We ran DFT-HSE06 on Al substituting for Ru in RuB2 in Pmmn (1 in 8) and found that its density of states within about 0.4 eV of the Fermi energy is 0.171 states/eV per atom.
We ran DFT-r2SCAN on P substituting for B in LaNi4B in P-31m (1 in 6) and found that its density of states within about 0.4 eV of the Fermi energy is 0.566 states/eV per atom.
We ran mBEEF on Rh substituting for Si in FeSi2 in P4/mmm (1 in 16) and found that its density of states within about 0.4 eV of the Fermi energy is 0.290 states/eV per atom.
We ran DFT-HSE06 on a neutral P vacancy in BaScP2O8 in P-3m1 (36-atom cell) and found that its density of states within about 0.4 eV of the Fermi energy is 0.281 states/eV per atom.